PBEsol predicts that MgRbSbBr$_{6}$ in #149 has a formation enthalpy of -1.3 eV atom⁻¹. MS-PBEl predicts that Nb6CuP2 in P-62m has a formation enthalpy of -0.4 eV atom⁻¹. PBEsol gives CsCl-type RhSm a formation enthalpy of -0.4 eV atom⁻¹. GAM gives Ca2Mn3ReO16 in Cm (remark: doubtful: it includes the strain energy of another functional's geometry) a formation enthalpy of -1.3 eV atom⁻¹. r2SCAN predicts that Al$_{3}$PtRu$_{2}$ in #123 has a formation enthalpy of -0.9 eV atom⁻¹. LDA gives NiPt$_{4}$Fe$_{4}$Mn in #99 (remark: not the ground state) a formation enthalpy of -0.1 eV atom⁻¹. HSE06+D3(BJ) gives a nanosheet of Ga$_{4}$In$_{2}$Te$_{3}$S$_{3}$ in #8 (1 layer) (remark: doubtful: it includes the strain energy of another functional's geometry) a formation enthalpy of -0.4 eV atom⁻¹. SG4 gives Ti5Re3 in Pmm2 a formation enthalpy of -0.2 eV atom⁻¹. r2SCAN+D3(BJ) predicts that Mg$_{2}$GeO$_{4}$ in #164 has a formation enthalpy of -2.6 eV atom⁻¹. PBEsol predicts that TiAgScS$_{4}$ in #74 has a formation enthalpy of -1.3 eV atom⁻¹. PET-OMat-S (machine-learned potential) gives Al$_{3}$In$_{3}$NP$_{5}$ in #156 a formation enthalpy of -0.3 eV atom⁻¹. r2SCAN predicts that SnMgO$_{2}$ in #25 (remark: doubtful: it includes the strain energy of another functional's geometry) has a formation enthalpy of -2.0 eV atom⁻¹. LDA gives Ga$_{4}$Cu$_{2}$NiSr in #166 (remark: doubtful: it includes the strain energy of another functional's geometry) a formation enthalpy of -0.3 eV atom⁻¹. optB88-vdW predicts that In$_{5}$Lu$_{3}$ in #65 (remark: doubtful: it includes the strain energy of another functional's geometry) has a formation enthalpy of -0.3 eV atom⁻¹. MS-B86bl predicts that Zr$_{8}$CN$_{2}$ in #12 (remark: doubtful: it includes the strain energy of another functional's geometry) has a formation enthalpy of -0.8 eV atom⁻¹. HSE06 gives TiGeSe4 in I41/a (remark: doubtful: it includes the strain energy of another functional's geometry) a formation enthalpy of -0.5 eV atom⁻¹. LDA gives ordered MgAl$_{0.5}$Ga$_{1.5}$O$_{4}$ in #166 (remark: doubtful: it includes the strain energy of another functional's geometry) a formation enthalpy of -2.7 eV atom⁻¹. PBEsol gives CsH$_{2}$PO$_{4}$ in #43 a formation enthalpy of -2.0 eV atom⁻¹. Experiment gives CsH2PO4 (P21/m) a formation enthalpy of -374 kcal/mol (298 K). LAK gives Ca6PdSb2 in P-62m a formation enthalpy of -0.7 eV atom⁻¹. SCAN+rVV10 predicts that ZnNiRhV in #99 (remark: doubtful: it includes the strain energy of another functional's geometry) has a formation enthalpy of -0.3 eV atom⁻¹. PBEsol predicts that NbK$_{7}$As$_{4}$ in #31 has a formation enthalpy of -0.4 eV atom⁻¹. r2SCAN gives Fe3GaAl2 in P4/mmm (remark: doubtful: it includes the strain energy of another functional's geometry) a formation enthalpy of -0.1 eV atom⁻¹. HSE06 gives La2ZnCrO6 in R-3 (remark: doubtful: it includes the strain energy of another functional's geometry) a formation enthalpy of -2.7 eV atom⁻¹. r2SCAN predicts that PbSr$_{2}$ in #62 (remark: doubtful: it includes the strain energy of another functional's geometry) has a formation enthalpy of -0.7 eV atom⁻¹. HSE06 predicts that ordered NaCdAs$_{0.25}$P$_{0.75}$ in #215 has a formation enthalpy of -0.4 eV atom⁻¹. r2SCAN+rVV10 gives Al2BiSbO8 in Cmmm (remark: doubtful: it includes the strain energy of another functional's geometry) a formation enthalpy of -2.2 eV atom⁻¹. PET-OMAD-S (machine-learned potential) gives ordered CdSiAs$_{1.5}$P$_{0.5}$ in #5 a formation enthalpy of -0.1 eV atom⁻¹. PBEsol predicts that ordered In$_{0.25}$Ga$_{0.75}$VO$_{4}$ in #5 has a formation enthalpy of -2.1 eV atom⁻¹. PBEsol gives A15 SnTa$_{3}$ a formation enthalpy of -0.1 eV atom⁻¹. vdW-DF-cx gives Pt5In in C2/m (remark: doubtful: it includes the strain energy of another functional's geometry) a formation enthalpy of -0.2 eV atom⁻¹. HSE06 predicts that Au$_{2}$Ti in #139 (remark: doubtful: it includes the strain energy of another functional's geometry) has a formation enthalpy of -0.5 eV atom⁻¹. r2SCAN gives AlGa$_{3}$La in #107 a formation enthalpy of -0.5 eV atom⁻¹.